At the HSE06//r2SCAN+rVV10 level, initially bare GaAs(110), after adsorbing 8.9 HF per nm² (1.35 nm² cell) (remark: r2SCAN+rVV10 missed its lab check on level shifts) shows a valence-band maximum (VBM) of the upper half-slab on the absolute vacuum scale of -6.43 eV and an E_CBM − E_vac for the slab's top half of -4.45 eV.

At the DD-r2SCAN level, silicon at the hafnium position (SiHf) in monoclinic HfO2 in #14 (net spin 0 μB at charge 0 and 1 μB at charge -1, in a metastable form at charge 0) (remark: from an extrapolated curve; such values missed their lab check) shows a lattice relaxation energy in charge state -1, starting from the relaxed structure of charge state 0 of 2.92 eV.

At the r2SCAN+rVV10 level, an unsupported 6-cation-layer ZrO2 (001) slab cleaved from the tetragonal P42/nmc phase (indexed on a 3.6 × 3.6 × 5.2 Å cell, with 1 × (3 O replaced by 2 N) on each face per 26 Å² cell) (remark: not checked against measurements; it may have no barrier to the lower form; only metastable; the k-mesh can miss a band edge) shows an EA (bulk band edge, mean of both faces) of 1.56 eV.

At the HISS + transition-state theory with r2SCAN prefactors level, an O vacancy in amorphous InGaZnO4 (168-atom sample no. 5) (remark: a learned potential made the glass; not checked against measurements; corrected for the glass's own relaxation) shows a defect diffusivity at 100 °C in charge state +2, as log10(D in cm²/s) of -17.9, a defect diffusivity at 200 °C in charge state +2, as log10(D in cm²/s) of -14.3, a defect diffusivity at 300 °C in charge state +2, as log10(D in cm²/s) of -12.1 and a defect diffusivity at 400 °C in charge state +2, as log10(D in cm²/s) of -10.5.

At the RPBE level, regular Zn–O bond near the interface between amorphous InGaZnO4 and amorphous SiO2 on top of it (0.6 Å into the amorphous SiO2 from interface 1, total charge 0, reaction: Zn-O + H2 → Zn-H + H-O) (remark: one path at one site in one model; not checked against measurements) shows an E_IS − E(site⁰) − E(H2, gas) of 0.09 eV, a transition-state energy, E_TS, with the bare neutral site and H2 in the gas phase as the energy zero of 2.71 eV and a FS energy referenced to the separated reactants, neutral site and gas-phase H2 of 2.49 eV.

At the LAK on r2SCAN geometries level, an In atom (bonded to 5 O; 3.82 Å from the defect) at interstitial H (charge -1; as H on metal; nearest metals Ga at 1.7 Å, In at 1.7 Å, Ga at 2.6 Å, In at 2.9 Å and In at 3.4 Å) in amorphous In-Ga oxide (In:Ga = 3:1) (remark: such values missed their lab check, which had only other elements; a learned potential made the glass; usually not the lowest form at this charge; includes a lasting rearrangement of the glass) shows a QCC C_Q for In-115 of 323 MHz.

According to LAK + Boltzmann transport with a constant mean free path, L12 Pt3In in Pm-3m (r2SCAN structure) (remark: not checked against measurements) has a three-axis average of the transverse orbital MR at a field-mean free path product of 100 T nm of 0.75 %, a three-axis average of the transverse orbital MR at a field-mean free path product of 1000 T nm of 31 %, a longitudinal orbital magnetoresistance Δρ/ρ at Bℓ = 100 T nm, averaged over three axes of 0.47 % and a longitudinal orbital magnetoresistance Δρ/ρ at Bℓ = 1000 T nm, averaged over three axes of 22 %.

According to transition-state theory on optB88-vdW//r2SCAN+rVV10, the reaction C4H9S* + H2O → BuSH + OH* at a full inhibitor layer of butanethiol (bound by BuSH → C4H9S* + ½ H2; 6.1 per nm²) on bare Co(0001) (1.47 nm² cell, gas at 10 Pa) (remark: r2SCAN+rVV10 missed its lab check on layers' densities and losses) has an E_a for desorption of the gaseous product (Arrhenius, 250 °C) of 0.95 eV and a decadic logarithm of the rate constant for release of the gaseous product from the surface in s⁻¹ at 250 °C of 9.5.

At the transition-state theory on r2SCAN+rVV10 level, the reaction SiH2Cl2(g) → SiHCl2* + H* (dissociative adsorption) at neighbouring atoms of two dimers in one row (bare Si and bare Si) on 2×1-reconstructed clean Si(001) (2.36 nm² cell) (remark: this method missed its lab check on barriers; the path was followed in a higher electronic state) shows a base-10 logarithm of the per-site rate (s⁻¹, per free site) of barrier crossing from the gas at 1 Torr and 400 °C of 1.9, a base-10 logarithm of the per-site rate (s⁻¹, per free site) of barrier crossing from the gas at 1 Torr and 600 °C of 1.8, a base-10 logarithm of the per-site rate (s⁻¹, per free site) of barrier crossing from the gas at 1 Torr and 800 °C of 1.8, a base-10 logarithm of the per-site rate (s⁻¹, per free site) of barrier crossing from the gas at 1 Torr and 1000 °C of 1.9, a log10 of the surface reaction rate constant in s⁻¹, starting from the adsorbed state, at 400 °C of 10.1 and a log10 of the surface reaction rate constant in s⁻¹, starting from the adsorbed state, at 600 °C of 10.5.

According to PBE0-D3(BJ)//ωB97X-D3(BJ), RuOCl2⁺ formation from gas-phase RuOCl3 (e⁻ + RuOCl3 → RuOCl2⁺ + Cl + 2e⁻) (remark: not checked against measurements) has a thermochemical onset at 0 K of 12.15 eV.

According to r2SCAN, a Si dangling bond (backed by two Si and one O) with Al in place of the Si near the interface of HfO2/SiO2 on Si(001) (0.6 Å into the Si from interface 1, the upper (001) face of Si against SiO2) (remark: one site in one model; shallow levels aren't counted) has a Fermi-level-independent charge state within the band gap of Si of 0.00 e.

According to ωB97M-V//r2SCAN+rVV10, an inhibitor layer of butanoic acid (bound by nPrCOOH + OH* → C4H7O2* + H2O) on amorphous SiO2 surface with an OH density of 4.1 nm⁻² (1.45 nm² cell) (remark: r2SCAN+rVV10 missed its lab check on layers' densities and losses; one patch of a glass that a learned potential made; the slab has a lower form) has a full-layer coverage, until sites run out or further molecules gain over 0.7 eV less than the first of 4.1 molecules per nm².